Simulation summary

NbFe₂ (#227), spins ferromagnetic by GGA-PBEsol => a 6.682 angstrom, theoretical density 9.109 g/cm³, mean NN distance 2.498 angstrom
Co₃Ni₂Cu (#99) by GGA-PBEsol => a 2.450 angstrom, unit cell dimension c 10.52 angstrom, theoretical density 9.404 g/cm³, mean NN distance 2.426 angstrom
4H-SnS2 (P63mc) by HSE06+D3 => a 3.649 angstrom, unit cell dimension c 12.17 angstrom, theoretical density 4.326 g/cm³, mean NN distance 2.557 angstrom, shortest Sn–neighbor distance in the first coordination shell 2.557 angstrom, maximum distance from Sn to its first-shell neighbors 2.557 angstrom [measured: a = 3.645 Å (4H); SnS2 (P-3m1): density 4.49 g/cm³]
Ru6Co4CuNi (P3m1) by r²SCAN => a 2.643 angstrom, unit cell dimension c 24.68 angstrom, theoretical density 10.73 g/cm³, mean NN distance 2.523 angstrom
YNiCu (#51) by r²SCAN => a 4.023 angstrom, cell parameter along the b axis 3.702 angstrom, unit cell dimension c 7.121 angstrom, theoretical density 6.612 g/cm³, mean NN distance 2.524 angstrom
KVHFCl₂ (#47) by GGA-PBEsol => a 3.648 angstrom, cell parameter along the b axis 3.832 angstrom, unit cell dimension c 8.062 angstrom, theoretical density 2.666 g/cm³, mean NN distance 2.232 angstrom
Ni₃Au₂CuSn₂ (#6), +2.4% uniaxial strain along [100] by r²SCAN => a 5.540 angstrom, cell parameter along the b axis 4.386 angstrom, unit cell dimension c 5.616 angstrom, theoretical density 12.03 g/cm³, mean NN distance 2.629 angstrom, shortest Cu–neighbor distance in the first coordination shell 2.615 angstrom
VPt₂S₆ (#164) by rev-vdW-DF2 => a 3.502 angstrom, unit cell dimension c 15.39 angstrom, theoretical density 6.436 g/cm³, mean NN distance 2.396 angstrom, shortest Pt–neighbor distance in the first coordination shell 2.386 angstrom, maximum distance from Pt to its first-shell neighbors 2.387 angstrom